* 4H-silicon carbide (P63mc), Co interstitial defect (Co(i)), 4H polytype, charge +1, spin 1, about C3v symmetry, nucleus: Si with 4 C at 1.81 to 1.98 Å and 1 Co at 2.12 Å, 2.12 Å from the atom with the most spin, mean of 3 alike: PBEsol on HSE06 geometries (remark: the isotropic part lacks core polarization) isotropic ²⁹Si hyperfine coupling a 4.79 MHz, axial ²⁹Si hyperfine coupling b (A∥ = a + 2b) 1.01 MHz
* reaction 1/2 [RuF5]2(g) + 3/4 Si3H8(g) → RuSi(s) + 5/4 SiF4(g) + 3 H2(g): RPBE//rev-vdW-DF2 (remark: this method missed its lab check, putting depositions too far uphill) electronic reaction energy -10.69 eV, reaction free energy with each gas at 1 bar (200 °C) -12.25 eV, reaction free energy with each gas at 1 bar (300 °C) -12.55 eV, reaction free energy with each gas at 1 bar (400 °C) -12.85 eV
* gas-phase reaction ReO3(OMe) → ReO3 + OMe: PBE0-D3(BJ) (remark: not checked against measurements) bond dissociation enthalpy at 298 K 388.5 kJ/mol, reaction entropy at 298 K and 1 bar 167 J/(mol K)
* tetragonal rutile tin dioxide, Ba-on-Sn substitution (BaSn): DD-RSH-CAM distance from the Ba atom to its nearest neighbour, O (charge -2) 2.38 Å, displacement of the Ba atom from the lattice site (charge -2) 0.27 Å
* monoclinic ZrO2 (P21/c), As on O's site, charge +2, spin 1/2, on the O site with 3 Zr at a mean 2.09 Å, about C1 symmetry, nucleus: Zr with 6 O at 2.05 to 2.21 Å and 1 As at 2.58 Å, 2.58 Å from the atom with the most spin: r²SCAN on HSE06 geometries (remark: this charge is never the stable one; the isotropic part lacks core polarization; in a test radical the isotropic part was over 25% off the all-electron value) axial ⁹¹Zr hyperfine coupling b (A∥ = a + 2b) -5.57 MHz
* beta-gallium(III) oxide (C2/m), B-on-Ga substitution (BGa), neutral defect, B off-center at the tetrahedral Ga site: HSE06 distance from B to O (the nearest O among the neighbors of B and of its starting site) 1.39 Å, stretching force constant between B and O (the nearest O among the neighbors of B and of its starting site) 21.6 eV/Å², distance from B to O (the 2nd to 3rd nearest O among the neighbors of B and of its starting site) 1.42 Å, stretching force constant between B and O (the 2nd to 3rd nearest O among the neighbors of B and of its starting site) 16.9 eV/Å², distance from B to O (the 4th nearest O among the neighbors of B and of its starting site) 2.54 Å, stretching force constant between B and O (the 4th nearest O among the neighbors of B and of its starting site) -2.9 eV/Å²
* the reaction CCCCC* → CCCC* + C* on Si-terminated Mo3Si(110): harmonic transition-state theory on optB88-vdW//rev-vdW-DF2 (remark: the same calculation in rev-vdW-DF2 missed its lab check on barriers; the barrier may be far too high, as the path may not begin at the reactant's lowest pose) log10 of the forward rate constant in s⁻¹ (200 °C) -1.8, log10 of the forward rate constant in s⁻¹ (300 °C) 0.8, log10 of the forward rate constant in s⁻¹ (400 °C) 2.6, log10 of the backward rate constant in s⁻¹ (300 °C, per site at unit coverages) 9.1
* Si(111), with one H on each top Si atom, band of the Si-H stretch of SiH bonded to three Si (the higher in wavenumber of 2 such; 3 modes per cell) at the reacting site after the step Si-H* + SiMe3(NMe2) → Si-SiMe3* + HNMe2, 1.2 nm² cell: r²SCAN+rVV10 (remark: the product may have lower forms) mean length of the stretching bonds 1.491 Å, Cartesian force constant between the bond's two atoms (along the bond) 16.1 eV/Å²
* a-InGaZnO (In:Ga:Zn = 1:1:2), Zn atom (bonded to 4 O at 1.88 to 2.07 Å), defect-free quenched configuration #3: r²SCAN with semicore states (remark: such values missed their lab check; a learned potential made the glass) quadrupole coupling C_Q of ⁶⁷Zn -26.5 MHz
* aqueous-phase scission of the silicon–oxygen bond in Si(OSiH3)F2-OSiH3 (a molecular model for SiO2) by NH3, 1 M etchant, 3 more waters treated explicitly, associative channel: ωB97M-V/SMD//B3LYP-D4 (remark: this method missed its lab check) electronic energy of the third intermediate relative to the separated reactants (adduct) -47.9 kJ/mol, electronic energy of the fourth transition state relative to the separated reactants (Si-O breaks) -36.2 kJ/mol, electronic energy of the product complex relative to the separated reactants -59.0 kJ/mol
* [Zn(C7H5O2)(H2O)5]⁺(aq), octahedral, singlet, ligand bound by 1 carboxyl O; ligand, in any protonation state: benzoate: ωB97M-V/SMD//B3LYP-D4 with no outer waters intrinsic atomic orbital charge on Zn 1.56 e, intrinsic atomic orbital charge on the benzoate ligand -0.78 e, mean intrinsic atomic orbital charge per water ligand 0.04 e, intrinsic atomic orbital charge on the most positive H 0.434 e
* I atom loss from gas-phase IrI(CO)2⁻ to give Ir(CO)2⁻: ωB97M-V//ωB97X-D3(BJ) (remark: not checked against measurements) dissociation energy at 0 K 3.17 eV
* α-aluminum oxide (R-3c), missing Al atom (VAl), charge +2, spin 3/2, about C1 symmetry, nucleus: Al with 6 O at 1.82 to 2.00 Å, 3.49 Å from the atom with the most spin: r²SCAN on HSE06 geometries (remark: a lower, rearranged state exists; the state is in doubt; the isotropic part lacks core polarization) isotropic ²⁷Al hyperfine coupling a -8.01 MHz, axial ²⁷Al hyperfine coupling b (A∥ = a + 2b) 0.35 MHz
* an isolated pair of neutral B and Cs atoms, lowest electronic state found, positive if the Cs end is positive: scalar-relativistic r²SCAN dipole moment (0.2 Å apart) -3.28 D, dipole moment (0.25 Å apart) -3.22 D, dipole moment (0.3 Å apart) -3.73 D, dipole moment (0.35 Å apart) 2.57 D, dipole moment (0.4 Å apart) 2.30 D, dipole moment (0.5 Å apart) 3.68 D
* a-InGaZnO (In:Ga:Zn = 1:3:2), metal with a share of the trapped electrons at an O vacancy (charge 0): HSE06 on r²SCAN geometries (remark: such values missed their lab check; a learned potential made the glass) size of the quadrupole coupling C_Q of ⁶⁷Zn (mean over 4 sites where that is Zn) 24.5 MHz, size of the quadrupole coupling C_Q of ⁶⁷Zn (lowest of 4 sites where that is Zn) 13.4 MHz, size of the quadrupole coupling C_Q of ⁶⁷Zn (highest of 4 sites where that is Zn) 37.3 MHz, scatter (1σ) of the size of the quadrupole coupling C_Q of ⁶⁷Zn (over 4 sites where that is Zn) 10.1 MHz, size of the quadrupole coupling C_Q of ⁷¹Ga (mean over 23 sites where that is Ga) 19.5 MHz, size of the quadrupole coupling C_Q of ⁷¹Ga (lowest of 23 sites where that is Ga) 5.8 MHz
* Ge(111) with a monolayer of H (one on each outermost Ge atom), etch step (*Ge)SiH2F + H(g) → *Ge• + SiH3F(g) (H• breaking the last Si-Ge back bond, from the Si side), cell area 1.25 nm²: r²SCAN+rVV10 (remark: not checked against measurements) adsorption energy before reaction (negative if bound) -0.06 eV, reaction energy (from the separated reactants to the separated products) -1.22 eV, reaction energy (from the separated reactants to the adsorbed products, before desorption) -1.43 eV, desorption energy of the gaseous product 0.21 eV
* bixbyite indium(III) oxide, Li-on-In substitution (LiIn), at the 24d position, 6 × O at ⟨d⟩ = 2.19 Å: r2SCAN Bader charge of the Li atom (defect charge 0) 0.91 e, Bader charge of the Li atom (defect charge -2) 0.91 e
* organosilicate glass (SiCOH) with CH3/Si = 1 (Si22C22O33H66 model), one Ar atom: transition-state theory on r²SCAN on r²SCAN+rVV10 geometries (remark: not checked against measurements; the glass is a bond-switching model; uncertain by an order of magnitude or more; a real film may be far more permeable; in some cells the top is approximate, as no saddle converged, or the gas only turns or shifts at the saddle, or one of the path's saddles is unconfirmed, so the barrier may be too low) log10 of the permeability in mol/(m s Pa) (dilute gas, 25 °C, median over 5 cells) -21.5, log10 of the permeability in mol/(m s Pa) (dilute gas, 200 °C, median over 5 cells) -18.6, log10 of the permeability in mol/(m s Pa) (dilute gas, 400 °C, median over 5 cells) -17.1
* N on O's site in amorphous In-Zn oxide (In:Zn = 1:5), at an O site originally bonded to Zn at 1.90 Å, Zn at 1.91 Å, Zn at 1.92 Å, In at 2.30 Å: HSE06 (relaxed in HSE06) (remark: a learned potential made the glass; not checked against measurements, and a related check on crystals missed; one site in one model; may include the glass's own relaxation) transition level above valence band (+1/-1) 1.18 eV
* Cu self-diffusion along the Σ13 (510)[001] symmetric tilt grain boundary in fcc Cu: r2SCAN (remark: this method missed its lab check; may depend on the cell's width) migration barrier of the Cu self-interstitial (along [1-50]) 1.70 eV
* a-InGaZnO (In:Ga:Zn = 2:1:1), O atom (bonded to 2 In and 1 Ga; 3.11 Å from the defect) at interstitial H (charge +1; as a hydroxyl; nearest metals In at 2.7 Å, In at 2.7 Å, In at 2.8 Å, In at 3.2 Å and Ga at 3.4 Å): HSE06 on r²SCAN geometries (remark: such values missed their lab check; a learned potential made the glass; the sign means little, as η is near 1) quadrupole coupling C_Q of ¹⁷O 5.00 MHz
* O(2×2)/Ru(0001) surface with hcp-site O at 1/4 ML coverage, O atom (bonded to 3 Ru of the surface) of adsorbed atomic O, 0.99 nm⁻² coverage: r²SCAN+rVV10 (remark: a bond of the surface opens) shortest bond length O-Ru (to the surface) 1.97 Å, longest bond length O-Ru (to the surface) 2.03 Å, height above the adsorbate-free surface's top heavy atom 0.0 Å
* otherwise clean GaN(11-20), reaction H2(g) + Cl* → H* + HCl(g) (exchange with a surface group; the molecule's H atom bonds to the surface group's Cl atom, and the rest of the molecule stays on the surface) at a surface Ga atom, a neighbouring N bears H, 1.14 nm² cell: r²SCAN+rVV10 (remark: the saddle covers only part of the step) Bader charge of the reacting Ga atom at the transition state 1.62 e, Bader charge of the reacting Cl atom at the transition state -0.66 e
* regular zinc-oxygen bond near the interface of amorphous HfO2 on amorphous InGaZn4O7, 0.2 Å into the amorphous HfO2 from interface 1, total charge 0, reaction: Zn-O + H2 → Zn-H + H-O: RPBE (remark: one path at one site in one model; an end point may not be fully relaxed; the reactants have a lower arrangement; not checked against measurements) forward barrier 0.34 eV, reaction energy (final less initial state) -0.67 eV
* gas-phase reaction ZnMe(OAc) → ZnMe + OAc: PBE0-D3(BJ) shortest Zn-O distance to the leaving ligand in the reactant 2.033 Å, longest Zn-O distance to the leaving ligand in the reactant 2.036 Å, total Wiberg-Mayer bond order to the leaving ligand 0.34, Bader charge on the leaving ligand in the reactant -0.70 e, electronic dissociation energy to unrelaxed fragments 445 kJ/mol
* the aqueous oxidation of the Si-Ge bond of Si(OSiH3)(GeH3)2-GeH3 (a cluster model of SiGe under its native oxide) by HO2⁻, 3 further explicit waters, etchant at 1 mol/L, multistep oxidation: ωB97M-V/C-PCM//B3LYP-D4 (remark: this method missed its lab check; the change with temperature is unreliable; rough, as its top isn't a saddle; ωB97M-V's barriers for Ge and SiGe are far above those from measured etch rates) log10 of the Eyring rate per bond in s⁻¹ (80 °C, 1 mol/L of etchant) 6.1
* the gas-phase dissociation InEt⁺ → In⁺ + C2H5: ωB97M-V//ωB97X-D3(BJ) (remark: not checked against measurements) dissociation energy at 0 K 0.74 eV
* gaseous SiHMe2Cl, name: chlorodimethylsilane: PBE0-D3(BJ)//ωB97X-D3(BJ) (remark: this method's mean absolute error is over its lab check's limit; the ion is at best metastable) adiabatic electron affinity -0.67 eV
* amorphous SiO2 with 4.1 OH/nm², reaction [C2H3O2]* + HfCp2Cl2 → Cl* + [C2H3O2]Hf(C5H5)2Cl (HfCp2Cl2 = dichlorobis(cyclopentadienyl)hafnium) at a full inhibitor layer of acetic acid (bound by AcOH + OH* → C2H3O2* + H2O; 3.4 per nm²), less one molecule per cell,, A = 1.45 nm², P = 10 Pa: transition-state theory on r²SCAN+rVV10 (remark: not checked against measurements; one patch of a glass that a learned potential made; the slab has a lower form; with estimated vibrations) log10 of the prefactor of the reaction from the adsorbed state in s⁻¹ (250 °C) 11.4, log10 of the rate constant of the reaction from the adsorbed state in s⁻¹ (250 °C) -11.1
* a-InGaZnO (In:Ga:Zn = 10:1:1), O atom (bonded to 3 In; 3.52 Å from the defect) at an O vacancy (charge 0; the missing O was bonded to 3 In; nearest metals In at 1.9 Å, In at 2.0 Å, In at 2.3 Å, In at 3.5 Å and In at 3.8 Å): LAK on r²SCAN geometries (remark: such values missed their lab check; a learned potential made the glass; it may ionize in a larger cell) quadrupole coupling C_Q of ¹⁷O 4.73 MHz
* dissociation of an isolated AlOCl2 molecule into AlCl2 and O⁻ upon capture of a free electron: B2GP-PLYP-D3(BJ)//ωB97X-D3(BJ) (remark: not checked against measurements) thermochemical threshold energy at 0 K 3.11 eV
* a Ge dangling bond (backed by two Si and one Ge) near the interface of SiO2 on relaxed Si0.25Ge0.75(001), 1.4 Å into the Si0.25Ge0.75 from interface 1, total charge +1, reaction: Ge-H + H in a bond of the channel → bare Ge + H2: r²SCAN + harmonic transition-state theory (remark: one path at one site in one model; the reactants have a lower arrangement; only H's modes are counted; no tunnelling; the same calculation in HSE06 missed its lab check) kinetic isotope effect on the forward rate, hydrogen over deuterium (at 125 °C) 2.4, kinetic isotope effect on the forward rate, hydrogen over deuterium (at 400 °C) 1.8